Computed values

Formula  Symmetry  Case  Method  Remark  Substitution energy [eV]
ZrHfCN  No. 160  Ti substituting for Zr, 1 out of 7  r²SCAN  -  0.4
kesterite Cu2ZnSnSe4  I-4  Sb substituting for Sn, 1 in 4  MACE-MPA-0+D3(BJ) (machine-learned potential)  -  1.1
SnSi₄C₃Ge₂  No. 8  Al substituting for Si (site 4 of 4), 1 out of 12  PBE+D3(BJ)  doubtful: it includes the strain energy of another functional's geometry  0.1
AlMoB  No. 15  Sn substituting for Al, 1 out of 10  PET-MAD-S 1.6 (machine-learned potential)  -  1.9